DFT results

| Compound | Symmetry | System | Functional | Remark | Result |
|---|---|---|---|---|---|
| Fe$_{2}$Cu$_{2}$Sr$_{3}$O$_{5}$S$_{2}$(101) slab | I4/mmm | terminated by half a plane of Sr over O, from the bulk band edges | HSE06 | - | electron affinity 1.4 eV |
| monoclinic ZrO2 | P21/c | C on O's site next to Ti on Zr's site | PBE0 | - | pairing energy (positive means attraction) for C$_{O}^{••}$ + Ti$_{Zr}^{×}$ -> (C$_{O}$-Ti$_{Zr}$)$^{••}$ 1.63 eV; pairing energy (positive means attraction) for C$_{O}$′′ + Ti$_{Zr}^{×}$ -> (C$_{O}$-Ti$_{Zr}$)′′ 0.54 eV |
| InAlBi2 | I-42d | (001) surface, ending in half a plane of InAl over 2 Bi | r2SCAN+rVV10 | - | mean surface energy γ 0.67 J/m2; mean direction-averaged surface stress (tensile positive) 0.9 N/m |
| Cu$_{2}$CdGeTe$_{0.4}$Se$_{3.6}$ | I$\bar{4}$2m | random solid solution | HSE06 | - | theoretical VBM–CBM gap 0.8 eV |
| MgO2 | Pa-3 | N on O's site | r2SCAN with HSE06 band edges | - | (0/1+) charge transition level above the VBM 1.52 eV; (0/1+) charge transition level below the CBM 4.84 eV; (1-/0) charge transition level above the VBM 2.88 eV; (1-/0) charge transition level below the CBM 3.48 eV |
| Y$_{4}$GeO$_{8}$(110) slab | Pnma | terminated by O over YO, O and 2 O | r2SCAN | - | Δz of surface O (positive away from the slab center) -0.05 Å |
| TlYbS2 | R-3m | (0001) surface, ending in half a plane of Tl over S | r2SCAN | - | site-projected magnetic moment of the outermost Yb atoms 0.70 Bohr magnetons |
| 4H-silicon carbide | - | K$_{Si}$, site 2a at 0 0 0 | r2SCAN with HSE06 band edges | - | PL FWHM (300 K, electron capture, initial charge +1) 0.33 eV |
| WFe$_{2}$Sr$_{3}$O$_{9}$(100) slab | C2/m | terminated by O over O | r2SCAN+U | - | Δz of surface O (positive away from the slab center) -0.14 Å |
| Ga$_{2}$Ca$_{5}$Sb$_{6}$ | Pbam | - | r2SCAN+rVV10 with HSE06 band edges | - | p-type pinning level above the valence band edge -0.70 eV; n-type doping limit (E$_{CBM}$ − E$_{F}$) -0.46 eV |
| rutile germanium dioxide | P4$_{2}$/mnm | As$_{Ge}$–As$_{Ge}$ | HSE06 | - | pairing energy (positive means attraction) for Fermi energy at the valence band edge -0.33 eV; pairing energy (positive means attraction) for Fermi energy at mid-gap -0.33 eV; pairing energy (positive means attraction) for Fermi energy at the conduction band edge 0.39 eV; pairing energy (positive means attraction) for neutral pair from neutral constituents 0.91 eV |
| Cs2Fe(SO4)2·6H2O | P21/c | (10-2) surface, ending in H (out of OH) over O, 2 H, H, O (out of OH) and OH, from the bulk band edges | r2SCAN+U | - | E$_{vac}$ − E$_{VBM}$ 4.7 eV |
| ZnSrPF | P4/nmm | Li$_{Sr}$ | r2SCAN with HSE06 band edges | - | (1-/0) charge transition level above the VBM 0.05 eV; (1-/0) charge transition level below the CBM 1.66 eV |
| VCrAsO$_{6}$(100) slab | P4$_{2}$nm | terminated by 3 O over CrVAs | r2SCAN+U | - | E$_{surf}$ 1.2 J/m2 |
| dibarium trisilicate(100) slab | P2$_{1}$/c | terminated by O over Ba, from the bulk band edges | r2SCAN | - | E$_{vac}$ − E$_{VBM}$ 6.4 eV |
| Nb$_{2}$La$_{5}$O$_{12}$ | C2/m | V$_{La}$ migration, ion charge: 3, path: the easiest that leads in all three directions | r2SCAN on a learned potential's paths | - | migration energy for three-dimensional diffusion 3.00 eV |
| NaLi3SiO4 | I41/a | Li on Na's site, in the growth that favours it most | r2SCAN with HSE06 band edges | - | defect formation energy at the valence band maximum (q = 0) 0.30 eV |
| SrSnTeO6 | P312 | F on O's site, in the growth that favours it most | r2SCAN with HSE06 band edges | - | defect formation energy at the valence band maximum (q = +1) -1.70 eV; defect formation energy at the valence band maximum (q = 0) 1.79 eV; defect formation energy at the valence band maximum (q = -1) 5.37 eV |
| FeAl3 | P42/mnm | interstitial H | r2SCAN with HSE06 band edges | - | (1-/1+) charge transition level above the VBM 0.50 eV; (1-/1+) charge transition level below the CBM 0.16 eV |
| scandium(III) selenide | Fddd | O$_{Se}$, site 16e at 0.37 0.12 0.12, in the growth that favours it most | r2SCAN with HSE06 band edges | - | defect formation energy with E$_{F}$ halfway between the VBM and CBM 0.91 eV |
| W$_{2}$Cs$_{3}$Cl$_{9}$(10$\bar{1}$0) slab | P6$_{3}$/mmc | terminated by half a plane of CsCl over 2 Cl, CsW, Cl, 2 Cl, Cl, CsW, 2 Cl, CsCl and 2 Cl | r2SCAN+U+rVV10 | - | Δz of surface Cl (positive away from the slab center) -0.01 Å; Δz of surface Cs (positive away from the slab center) -0.11 Å |
| Sn$_{3}$GeO$_{5}$(101) slab | P2$_{1}$ | terminated by Sn over Sn and 2 O | r2SCAN | - | E$_{surf}$ 0.2 J/m2 |
| WAlO$_{4}$(010) slab | Cmmm | terminated by O over AlWO$_{2}$, from the bulk band edges | r2SCAN+U | - | E$_{vac}$ − E$_{VBM}$ 6.6 eV |
| BiLaO$_{4}$(11$\bar{1}$) slab | C2/c | terminated by O over Bi, from the bulk band edges | r2SCAN | - | electron affinity 5.9 eV |
| SnIn$_{3}$Ba$_{2}$(100) slab | Cm | terminated by Ba over In | r2SCAN | - | mean surface energy γ 0.55 J/m2; mean direction-averaged surface stress (tensile positive) 0.3 N/m |
| Ga$_{2}$Ir$_{2}$La(001) slab | I4/mmm | terminated by Ga over 2 Ir | r2SCAN | - | work function φ 4.6 eV |
| Hf3P2 | Pnma | (001) surface, ending in half a plane of P over Hf | r2SCAN | - | work function φ 3.7 eV |
| MgTi$_{2}$O$_{10}$P$_{2}$ | P2$_{1}$/c | vanadium substitutional on magnesium | HSE06 | further charges may be stable | (2+/3+) charge transition level above the VBM 0.42 eV; (2+/3+) charge transition level below the CBM 4.64 eV; (1+/2+) charge transition level above the VBM 1.88 eV; (1+/2+) charge transition level below the CBM 3.19 eV; (0/1+) charge transition level above the VBM 3.64 eV; (0/1+) charge transition level below the CBM 1.42 eV |
| high-pressure cubic palladium(II) fluoride | - | - | r2SCAN | - | magnetic moment 0.0 Bohr magnetons per atom |
| ZrSe$_{1.5}$S$_{1.5}$ | P2$_{1}$/m | random solid solution | HSE06 | - | theoretical SOC-corrected band gap 1.57 eV; theoretical minimum direct band gap 1.69 eV; theoretical bowing constant of the band gap 0.27 eV |
| Nb$_{3}$Te$_{4}$(10$\bar{1}$0) slab | P6$_{3}$/m | terminated by Nb over Te and, on the other side, terminated by Te over 2 Te | r2SCAN+rVV10 | - | mean surface energy γ 0.65 J/m2; mean direction-averaged surface stress (tensile positive) 0.9 N/m |
| CuRh$_{2}$Y$_{2}$Si$_{3}$(011) slab | Amm2 | terminated by half a plane of Y over Y, Rh, Si and Si | r2SCAN | - | work function φ 2.6 eV |